- Zr3Nb2Ga3 (P63/mcm), Sn substituting for Ga, 1 in 12: MACE-MPA-0 (machine-learned potential) substitution energy E_sub 0.25 eV
- MoSSe (#187), bismuth atom occupying a molybdenum lattice site (next to 6 Se), 1 of 8 replaced: TPSS (remark: doubtful: it includes the strain energy of another functional's geometry) substitution energy E_sub 5.59 eV
- ordered InP₀.₅Sb₀.₅ (#156), germanium atom occupying an antimony lattice site, +0.5% (0001) epitaxial strain, dopant fraction 1/9: RPBE (remark: doubtful: it includes the strain energy of another functional's geometry) substitution energy E_sub 0.24 eV
- Janus SnSSe (#156), arsenic atom occupying a sulfur lattice site, 1 of 9 replaced: r2SCAN+D3(BJ) substitution energy E_sub 1.94 eV